Computed values

formula & space group & case & theory & remark & calculated electronic band gap [eV] & experiment \\
\hline
monoclinic KTlLi$_{4}$Nb$_{2}$S$_{8}$ & Pm & - & PBE0 & - & 4.14 & - \\
rhombohedral Rb$_{2}$LuGaBr$_{6}$ (rubidium lutetium gallium bromide) & R-3 & - & r²SCAN & - & 3.68 & - \\
tetragonal intermetallic ZrSc$_{3}$Au$_{4}$ & I4mm & - & rev-vdW-DF2 & - & 0.00 & - \\
triclinic CaLaZnNbO$_{6}$ & P1 & - & SG4 & - & 3.18 & - \\
Ga2AlPAs2 & I-4m2 & - & DD-r2SCANH & - & 2.19 & - \\
2H-tungsten disulfide & P6$_{3}$/mmc & - & GFN1-xTB (tight binding) & doubtful: it relaxed to a cell whose proportions differ from the given one's by over 8% & 1.84 & band gap 1.4 eV (bulk, indirect) \\
monoclinic IrSnSe$_{4}$ (iridium tin selenide) & C2/m & +1.6% biaxial strain in the (100) plane & HSE06+D3(BJ) & - & 0.00 & - \\
rhombohedral Sc$_{6}$TeSe$_{12}$ & R-3 & - & HSE03 & - & 0.00 & - \\
rhombohedral ordered AlTe$_{0.5}$Se$_{0.5}$ & R3m & - & evGW@r2SCAN & - & 2.06 & - \\
Cs2KInBr4 & P2/m & at 1.5 GPa & HSE & - & 3.59 & - \\
monoclinic Li$_{3}$AsSe$_{3}$S & Cm & on the lattice of Li3SbSe3S & RS-DDH & - & 2.99 & - \\
tetragonal intermetallic Ta$_{2}$CrIr & P4/mmm & at 8 GPa & HSE & - & 0.00 & - \\
orthorhombic strontium hydride & - & - & DD-PBE0 & - & 4.79 & - \\
LuNbS4 & No. 13 & - & GGA-PBEsol & - & 0.55 & - \\
ZnSbInS4 & Imma & - & DD-r2SCANH & - & 1.04 & - \\
cubic nickel trifluoride (NiF$_{3}$) & Pm-3m & - & r2SCAN+SOC & - & 0.00 & - \\